Computed values

crystal; symmetry; theory; remark; calculated band gap [eV]
Cu2CdSnSTe3; Cm; r²SCAN+SOC; doubtful: the gap is so narrow that the bands may be crossed or inverted; 0.10